First-principles data

When V_O defect in the interface region of a-Al2O3 on a-InGa3Zn2O8 (0.3 Å from interface 1 on the amorphous InGa3Zn2O8 side) is calculated with HISS (remark: one site in one model; a metastable level in HSE06; the same calculation in HSE06 missed its lab check), the thermodynamic transition level ε(+1/0) relative to the valence band maximum of amorphous InGa3Zn2O8 is 2.69 eV.
When [Fe(NH3)(OH)(H2O)3]⁺ dissolved in water (trigonal bipyramidal, quintet) is calculated with B3LYP-D4/C-PCM with no outer waters, the r(O–H) for the most positive H is 0.971 Å, the zero-point energy correction is 319.9 kJ/mol and the CN_Fe is 5.
We ran PBE0-D3(BJ) on gaseous SnMe3(tBu) and found that its shortest Sn-C bond length (center to ligand) is 2.152 Å, its maximum centre–ligand Sn–C bond distance is 2.182 Å, its intrinsic atomic orbital charge on the central Sn is 1.14 e and its Bader charge of the central Sn atom is 1.58 e.
We ran B2GP-PLYP-D3(BJ)//ωB97X-D3(BJ) on the gas-phase dissociative electron attachment e⁻ + IrMeF → IrMe⁻ + F (remark: not checked against measurements; a ground state's spin is unsure; spin-contaminated) and found that its thermochemical onset at 0 K is 2.96 eV.
We ran r2SCAN on an In atom (bonded to 4 O; to 5 O without the defect; 3.04 Å from the defect) at an O vacancy holding two H (charge 0; as two H on metals; the missing O was bonded to 2 In, 1 Ga and 1 Zn; nearest metals Zn at 1.9 Å, Ga at 2.1 Å, In at 2.5 Å, In at 3.1 Å and In at 3.6 Å) in amorphous oxide with a metal composition of In:Ga:Zn = 3:2:1 (remark: not checked against measurements; a learned potential made the glass; with the core hole its sign may differ) and found that its initial-state In 1s core-level binding energy shift relative to the In average in the defect-free film is 0.04 eV and its defect-induced initial-state shift in the In 1s binding energy of the same atom is -0.07 eV.
We ran r2SCAN on 4H-SiC (P63mc) with N on 2.08% of the C sites (1.0×10²¹ cm⁻³) (periodic array of neutral dopants, site beside 4 Si (quasi-cubic), at the undoped r2SCAN lattice, site symmetry 3m) (remark: the same calculation in HSE06 missed its lab check; another form is close in energy, and other methods may prefer it) and found that its Δm*_opt/m*_opt due to SOC (rigid-band undoped host, same electron count) is 0.0 %.
We ran harmonic transition-state theory on optB88-vdW//rev-vdW-DF2 on the elementary step Ti(NH)Cl* → Ti(NH)* + Cl* at the N/Ti-terminated (100) surface of TiN (remark: the same calculation in rev-vdW-DF2 missed its lab check on barriers) and found that its log10 k_f(200 °C) in s⁻¹ is -2.6, its log10 k_f(300 °C) in s⁻¹ is 0.1, its log10 k_f(400 °C) in s⁻¹ is 2.0 and its log10 of the site-normalized backward rate constant in s⁻¹ at unit coverages, 300 °C is 11.9.
When an O vacancy near the interface of amorphous Al2O3 on amorphous InGaZn4O7 (0.2 Å into the amorphous Al2O3 from interface 1, at a site bonded to 1 Al + 1 Ga + 2 Zn) is calculated with HISS (remark: one site in one model; a metastable level in HSE06; a nearby site is lower; a lower state of another sort isn't counted; not converged with the cell's size; the same calculation in HSE06 missed its lab check), the thermodynamic transition level ε(+1/0) relative to the valence band maximum of amorphous InGaZn4O7 is 2.94 eV.
When free-standing h-BN monolayer with an Mo adatom is calculated with r²SCAN+rVV10 (remark: a further charge may be stable), the most stable charge state for E_F at midgap is 0.00 e.
We ran RPBE//r²SCAN+rVV10 on wurtzite-type ZnO(0001) after fluorination to 5.6 bridge-bonded F nm⁻² and subsequent adsorption of 3.7 HF nm⁻² (cell area 1.08 nm²) (remark: a rebuilt layer, which a real surface needn't reach; the polar slab has an unscreened field) and found that its vacuum-level shift ΔE_vac from the unmodified surface, with the slab-interior potential as reference is -0.93 eV.
When the vacancy-nitrogen pair (V(Si)–N(C)) in 4H-SiC (4H polytype, charge -2, spin 1/2, on the hexagonal site of C and the quasi-cubic site of Si, about C1 symmetry, nucleus: C with 4 Si at 1.88 to 1.90 Å, 2.92 Å from the atom with the most spin) is calculated with r²SCAN on HSE06 geometries, the atomic spin population (Voronoi partitioning) is 0.038 electrons.
We ran RPBE//r²SCAN+rVV10 on the reaction O-H* + TiCl4 → O-TiCl3* + HCl (first ligand exchange) on OH-terminated anatase TiO2(001) with 4.7 terminal OH groups per nm² (surface supercell of 1.28 nm²) (remark: not checked against measurements; other bonds change too) and found that its E(separated products) − E(separated reactants) is 0.26 eV, its energy of the adsorbed products relative to the separated reactants, before desorption is 0.18 eV and its product desorption energy is 0.08 eV.
When the reaction O-H* + SiMe3(NEt2) → O-SiMe3* + HNEt2 (SiMe3(NEt2) = (diethylamino)trimethylsilane) on SiOCH model surface of methylated a-SiO2 (2.8 Si-CH3/nm², 1.4 OH/nm²) (lateral cell area 1.45 nm², under 10 Pa of gas) is calculated with transition-state theory on optB88-vdW//r²SCAN+rVV10 (remark: r2SCAN+rVV10 missed its lab check on sticking probabilities; one patch of a glass that a learned potential made; the slab may have a lower form), the log10 of the site-normalized net reaction rate in s⁻¹ at 150 °C, with competing channels neglected is 2.7, the log10 of the site-normalized net reaction rate in s⁻¹ at 250 °C, with competing channels neglected is 1.6, the log10 of the site-normalized net reaction rate in s⁻¹ at 350 °C, with competing channels neglected is 0.9 and the log10 of the site-normalized net reaction rate in s⁻¹ at 450 °C, with competing channels neglected is 0.3.
When the reaction SiH2Br2(g) + e⁻ → SiHBr2(g) + H⁻(g) is calculated with PBE0-D3(BJ)//ωB97X-D3(BJ) (remark: not checked against measurements), the thermochemical onset at 0 K is 3.00 eV.
When the Σ41 (910)[001] symmetric tilt grain boundary in fcc Cu is calculated with LAK + Landauer transport (remark: the same calculation in r2SCAN missed its lab check), the resistance-area product is 0.0744 fΩ m², the 1 − T̄ (T̄ = mean electron transmission probability) is 7.66 % and the G/A (Landauer) is 1.029 ×10¹⁵ S/m².
When acetone adsorbed on fluorinated α-Al2O3(0001), with 15.3 bridging F per nm² (coverage 0.73 per nm², intact) is calculated with r²SCAN+rVV10, the shortest non-bonded adsorbate O to surface Al distance is 3.27 Å.
When CH2OH(ads) → CH2(ads) + OH(ads) on Al3Ti(110) with Al termination is calculated with rev-vdW-DF2, the transition-state C–O bond length for the bond being broken is 1.89 Å, the imaginary frequency of the transition state (magnitude, rigid slab) is 400 cm⁻¹, the transition-state net Bader charge of the adsorbate is -1.35 e and the zero-point energy correction to the forward activation energy is -0.10 eV.
When the reaction Ru(tmm)(CO)3 → C7H5O3Ru* + H* (by C-H scission; Ru(tmm)(CO)3 = tricarbonyl(trimethylenemethane)ruthenium) on model ruthenium native oxide, disordered RuO2 on Ru(0001), OH density 3.8 per nm² (supercell area of 1.57 nm²) is calculated with r²SCAN+rVV10 (remark: one patch of a glass that a learned potential made), the H–O bond length of the newly formed bond in the product is 1.00 Å.
When cyclo[CCH(O)CH2CHCHCH] adsorbed on Ru(10-11) is calculated with RPBE//rev-vdW-DF2 (remark: the same calculation in rev-vdW-DF2 missed its lab check), the E_form (ref. H2O(g), CH4(g), H2(g)) is 7.46 eV.
We ran r2SCAN on D022 HfGa3 in I4/mmm (remark: not checked against measurements) and found that its Hf d contribution to the projected density of states at the Fermi level is 56 %, its Ga s-state weight in the summed PDOS at E_F is 5 %, its Ga p contribution to the projected density of states at the Fermi level is 37 % and its Ga d contribution to the projected density of states at the Fermi level is 1 %.
We ran PBE0-D3(BJ)/SMD//B3LYP-D4 on the aqueous cleavage of the Ge-O bond of Ge(GeH3)3-OH (a cluster model of germanium) by F⁻ (3 further explicit waters, etchant at 1 mol/L, associative path) (remark: this method missed its lab check) and found that its activation free energy at 25 °C (largest rise from the reactants or any earlier minimum) is 75.8 kJ/mol and its log10(k_Eyring/s⁻¹) per bond at 25 °C with 1 mol/L etchant is -0.5.
When the gas-phase reaction SiH3(NMe2) + HF → SiH3F + HNMe2 is calculated with transition-state theory on PBE0-D3(BJ) (remark: not checked against measurements; the barrier from the reactants' complex may be much higher), the log10 of the reaction frequency per molecule (s⁻¹) in 100 Pa of co-reactant at 200 °C is 1.8, the log10 of the reaction frequency per molecule (s⁻¹) in 100 Pa of co-reactant at 300 °C is 1.9 and the log10 of the reaction frequency per molecule (s⁻¹) in 100 Pa of co-reactant at 400 °C is 1.9.
We ran LDA on r²SCAN geometries on slip by 1/6[11-2] on (111) in CdTe in F-43m (in the glide set, with 2×10²⁰ free holes per cm³) (remark: not checked against measurements) and found that its unstable stacking fault energy γ_usf with relaxation only normal to the slip plane is 569 mJ/m² and its generalized stacking fault energy (GSFE) at the end of the slip path, relaxed only normal to the fault plane is 14.2 mJ/m².
We ran r²SCAN-D4/SMD//B3LYP-D4 on the reaction of H2O2 with Ga(OH)F(H2O)–OGa(OH)2(H2O) (model compound for Ga2O3) in water that cleaves the Ga–O linkage but not the reagent's O–O bond (3 additional explicit waters, etchant concentration 1 mol/L, via initial coordination of the entering group to the metal) (remark: this method missed its lab check; the change with temperature is unreliable; the metal has fewer neighbors than in many solids, so may react far more easily than its film; the metal may hold too few waters; ωB97M-V's barriers on metals are below measured ones; forms with a further bridge, which can be much lower, were left out) and found that its log10(k_Eyring/s⁻¹) per bond at 80 °C with 1 mol/L etchant is 6.4.
When an isolated pair of neutral S and Se atoms (lowest electronic state found, spin-unrestricted) is calculated with scalar-relativistic r²SCAN, the net number of unpaired spins at a separation of 1.8 Å is 2 and the net number of unpaired spins at a separation of 2 Å is 2.
When Ge on Ga's site next to a vacancy of Ga in wurtzite GaN in P63mc (charge 0, spin 1, about C1 symmetry, nucleus: Ga with 4 N at 1.93 to 1.96 Å, 3.33 Å from the atom with the most spin) is calculated with DD-PBE0 on HSE06 geometries, the C_Q(⁶⁹Ga) is 11.3 MHz and the atomic spin population (Voronoi partitioning) is -0.004 electrons.
We ran ωB97X-D3(BJ) on gaseous Mo(NH2)2 (name: diamidomolybdenum) and found that its Hirshfeld charge q(Mo) is 0.42 e, its Hirshfeld fragment charge of each amide (NH2) ligand is -0.21 e, its Hirshfeld spin population on the Mo atom is 3.81 and its Hirshfeld spin population on each NH2 ligand is 0.09.
We ran LDA on O-deficient, Nd-doped monoclinic HfO2 (P21/c), 12.5% of cation sites holding Nd and 3.12% of O sites empty for charge neutrality (0 GPa, Hf28Nd4O62 quasirandom supercell, single configuration) and found that its average clamped static dielectric constant is 17.7, its lowest principal low-frequency permittivity at constant strain, electronic plus ionic is 15.2, its ε_2^S (static, ε_1^S ≤ ε_2^S ≤ ε_3^S, principal values) is 18.3 and its largest principal static relative permittivity ε^S is 19.8.
When gaseous Cu(iPr-amd) (10 Pa in 100 Pa of N2, iPr-amd: N,N'-diisopropylacetamidinate) is calculated with ωB97M(2)//PBE0-D3(BJ) (remark: not checked against measurements), the log10 of the equilibrium monomer fraction at 100 °C, per formula unit is -22.9, the log10 of the equilibrium monomer fraction at 200 °C, per formula unit is -16.3, the log10 of the equilibrium monomer fraction at 300 °C, per formula unit is -12.1 and the log10 of the equilibrium monomer fraction at 400 °C, per formula unit is -9.1.
We ran r²SCAN+rVV10 on the reaction Hf* + 4 Cl* + 3 HBr(g) → Hf vacancy + HfClBr3(g) + 3 HCl(g) at a top Hf atom (originally bonded to 4 O and 3 Cl) on surface-chlorinated monoclinic HfO2(-111) (Cl coverage: 9.2 atoms/nm²) (cell area 1.31 nm²) (remark: this method missed its lab check on which materials etch; includes the strain of a crowded layer; may include a rearrangement of the surface) and found that its ΔE_rxn per atom removed (overall reaction) is 1.51 eV.
When the reaction [Al(H2O)6]³⁺ + C3H2O4²⁻ ⇌ [Al(C3H2O4)(H2O)4]⁺ + 2 H2O in aqueous solution (ligand, in any protonation state: malonate) is calculated with ωB97M-V/SMD//B3LYP-D4 with 12 explicit outer waters (remark: this method missed its lab check; the method's mean absolute error on like measurements is 1.8 log units), the log₁₀ K_bind (25 °C) is 10.9 and the Δ_rG° at 25 °C is -61.9 kJ/mol.
When a free-standing Hf0.5Zr0.5O2 slab (parent phase: polar orthorhombic Pca21, orientation: (101), cation layers: 8) (polar axis c, Hf and Zr in alternate planes, with 1 × (O²⁻ added on the positive face and O²⁻ taken off on the negative face) per 37 Å² cell) is calculated with HSE06 on r²SCAN+rVV10 geometries (remark: not checked against measurements), the total energy of the corresponding bulk phase relative to the bulk m-phase (P21/c) is 66.5 meV per cation.